Calculated properties

## clean (110) surface of tantalum, surface Ta atom (bonded to H and 10 Ta, and to C and Al of the adsorbate; level with the adsorbate-free surface's top heavy atom) beside reacted AlMe2(OiPr) (split into C5H12AlO (on Ta) and H (on Ta)), adsorbed at an areal density of 0.81/nm²
r2SCAN+rVV10 results
remark: other products may be lower
bond length Ta-H: 2.02 Å
shortest bond length Ta-Ta: 2.77 Å
longest bond length Ta-Ta: 3.40 Å
bond length Ta-C (to the adsorbate): 2.27 Å
bond length Ta-Al (to the adsorbate): 2.64 Å